[DFT (r2SCAN)] ThTe₄ (I4/mmm): solar-weighted absorptance of a planar surface = 42 %, quasi-static Q_LSPR (−ε1/ε2) at 633 nm = 0.09, R(633 nm) = 54 %, luminous transmittance in daylight (10 nm film) = 47 %
[DFT (r2SCAN)] SrAu₂Al₂ (I4/mmm): solar-weighted absorptance of a planar surface = 32 %, quasi-static Q_LSPR (−ε1/ε2) at 633 nm = 0.56, R(633 nm) = 63 %, luminous transmittance in daylight (10 nm film) = 25 %, difference in %R between polarizations (λ = 633 nm) = 18 points, principal plasma energy ratio ħω_p,mid/ħω_p,max = 1
[DFT (r2SCAN)] ZrRu₃C (Pm-3m): solar-weighted absorptance of a planar surface = 49 %, quasi-static Q_LSPR (−ε1/ε2) at 450 nm = 0.00, R(450 nm) = 56 %, difference in %R between polarizations (λ = 450 nm) = 0 points
[DFT (r2SCAN)] BaMo₂N₄ (P6₃22): solar-weighted absorptance of a planar surface = 55 %, luminous transmittance in daylight (200 nm film) = 5 %, principal plasma energy ratio ħω_p,mid/ħω_p,max = 1, R(555 nm) = 21 %, quasi-static Q_LSPR (−ε1/ε2) at 555 nm = 0.00, difference in %R between polarizations (λ = 555 nm) = 37 points
[DFT (r2SCAN)] BaGaGe (P-6m2): solar-weighted absorptance of a planar surface = 57 %, quasi-static Q_LSPR (−ε1/ε2) at 250 nm = 0.08, R(250 nm) = 43 %, luminous transmittance in daylight (10 nm film) = 29 %
[DFT (r2SCAN)] MgPd₂Sn (P4/mmm): solar-weighted absorptance of a planar surface = 29 %, quasi-static Q_LSPR (−ε1/ε2) at 633 nm = 1.72, R(633 nm) = 74 %, luminous transmittance in daylight (10 nm film) = 59 %, difference in %R between polarizations (λ = 633 nm) = 13 points, principal plasma energy ratio ħω_p,mid/ħω_p,max = 1
[r²SCAN+rVV10] LuBr (R-3m): solar-weighted absorptance of a planar surface = 74 %, quasi-static Q_LSPR (−ε1/ε2) at 633 nm = 0.00, R(633 nm) = 23 %, luminous transmittance T_lum at a film thickness of 10 nm = 57 %
[DFT (r2SCAN)] MgPtGe (F-43m): solar-weighted absorptance of a planar surface = 25 %, quasi-static Q_LSPR (−ε1/ε2) at 532 nm = 2.16, R(532 nm) = 75 %, luminous transmittance in daylight (10 nm film) = 58 %, difference in %R between polarizations (λ = 532 nm) = 0 points, principal plasma energy ratio ħω_p,mid/ħω_p,max = 1
[DFT (r2SCAN)] Cu₅Zn₄Ga (R-3m): solar-weighted absorptance of a planar surface = 23 %, quasi-static Q_LSPR (−ε1/ε2) at 800 nm = 7.26, R(800 nm) = 95 %, luminous transmittance in daylight (10 nm film) = 38 %, difference in %R between polarizations (λ = 800 nm) = 0 points, principal plasma energy ratio ħω_p,mid/ħω_p,max = 1
[r²SCAN+rVV10] CrB-type ScSi: solar-weighted absorptance of a planar surface = 50 %, quasi-static Q_LSPR (−ε1/ε2) at 633 nm = 0.00, R(633 nm) = 42 %, difference in %R between polarizations (λ = 633 nm) = 7 points
[DFT (r2SCAN)] CaSn₄ (I4/m): solar-weighted absorptance of a planar surface = 25 %, quasi-static Q_LSPR (−ε1/ε2) at 532 nm = 0.76, R(532 nm) = 75 %, luminous transmittance in daylight (10 nm film) = 12 %, difference in %R between polarizations (λ = 532 nm) = 13 points, principal plasma energy ratio ħω_p,mid/ħω_p,max = 0.71
[DFT (r2SCAN)] KSrHg₂ (Fm-3m): solar-weighted absorptance of a planar surface = 24 %, quasi-static Q_LSPR (−ε1/ε2) at 800 nm = 3.57, R(800 nm) = 88 %, luminous transmittance in daylight (10 nm film) = 74 %, difference in %R between polarizations (λ = 800 nm) = 0 points, principal plasma energy ratio ħω_p,mid/ħω_p,max = 1
[r²SCAN+rVV10] CaPtP (P6₃/mmc): solar-weighted absorptance of a planar surface = 45 %, quasi-static Q_LSPR (−ε1/ε2) at 633 nm = 1.25, R(633 nm) = 62 %
[r²SCAN+rVV10] ScRhP (Pnma): solar-weighted absorptance of a planar surface = 52 %, quasi-static Q_LSPR (−ε1/ε2) at 633 nm = 0.00, R(633 nm) = 48 %
[DFT (r2SCAN)] beta-LiSn: solar-weighted absorptance of a planar surface = 35 %, quasi-static Q_LSPR (−ε1/ε2) at 800 nm = 0.02, R(800 nm) = 59 %, luminous transmittance in daylight (10 nm film) = 16 %, difference in %R between polarizations (λ = 800 nm) = 12 points, principal plasma energy ratio ħω_p,mid/ħω_p,max = 0.98
[DFT (r2SCAN)] BaNiP (P-6m2): solar-weighted absorptance of a planar surface = 49 %, quasi-static Q_LSPR (−ε1/ε2) at 633 nm = 0.15, R(633 nm) = 56 %, luminous transmittance in daylight (10 nm film) = 58 %, difference in %R between polarizations (λ = 633 nm) = 35 points
[DFT (r2SCAN)] SrMg2Pt2 (I4/mmm): solar-weighted absorptance of a planar surface = 42 %, quasi-static Q_LSPR (−ε1/ε2) at 633 nm = 0.00, R(633 nm) = 46 %, luminous transmittance in daylight (10 nm film) = 30 %, difference in %R between polarizations (λ = 633 nm) = 9 points, ⟨ε2^inter⟩ (λ = 800–2500 nm) = 18.3
[DFT (r2SCAN)] Sc₂Ir₅P₂ (P4/mmm): solar-weighted absorptance of a planar surface = 45 %, quasi-static Q_LSPR (−ε1/ε2) at 450 nm = 0.00, R(450 nm) = 53 %, difference in %R between polarizations (λ = 450 nm) = 2 points
[r²SCAN+rVV10] Lu₂Pt (Pnma): solar-weighted absorptance of a planar surface = 48 %, quasi-static Q_LSPR (−ε1/ε2) at 633 nm = 0.00, R(633 nm) = 48 %, difference in %R between polarizations (λ = 633 nm) = 4 points
[r²SCAN+rVV10] CaAu₂ (P6/mmm): solar-weighted absorptance of a planar surface = 38 %, quasi-static Q_LSPR (−ε1/ε2) at 633 nm = 0.60, R(633 nm) = 51 %
[DFT (r2SCAN)] PtCd₃ (P4/mmm): solar-weighted absorptance of a planar surface = 23 %, quasi-static Q_LSPR (−ε1/ε2) at 633 nm = 1.10, R(633 nm) = 75 %, luminous transmittance in daylight (10 nm film) = 32 %
[DFT (r2SCAN)] Th₄SbTe₃ (Pm-3m): solar-weighted absorptance of a planar surface = 42 %, quasi-static Q_LSPR (−ε1/ε2) at 800 nm = 1.55, R(800 nm) = 74 %, luminous transmittance in daylight (10 nm film) = 59 %, difference in %R between polarizations (λ = 800 nm) = 0 points, principal plasma energy ratio ħω_p,mid/ħω_p,max = 1
[DFT (r2SCAN)] LiPtBi (F-43m): solar-weighted absorptance of a planar surface = 32 %, quasi-static Q_LSPR (−ε1/ε2) at 633 nm = 1.84, R(633 nm) = 77 %, luminous transmittance in daylight (10 nm film) = 56 %, difference in %R between polarizations (λ = 633 nm) = 0 points
[DFT (r2SCAN)] BaCu (P63/mmc): solar-weighted absorptance of a planar surface = 42 %, quasi-static Q_LSPR (−ε1/ε2) at 555 nm = 0.76, R(555 nm) = 54 %, luminous transmittance in daylight (10 nm film) = 52 %, difference in %R between polarizations (λ = 555 nm) = 14 points, principal plasma energy ratio ħω_p,mid/ħω_p,max = 1